PBEsol run on Pd3Co2In2 (C2/m), +1.5% equibiaxial strain in (100) finished: maximum distance from Pd to its first-shell neighbors = 2.956 Å, out-of-plane strain ε⊥ for the (100) orientation = -2.116 %
SevenNet-0 (machine-learned potential) run on Sn5STe4 (R-3m), +2% equibiaxial strain in (10-10) finished: mean atomic volume = 31.7 Å^3/atom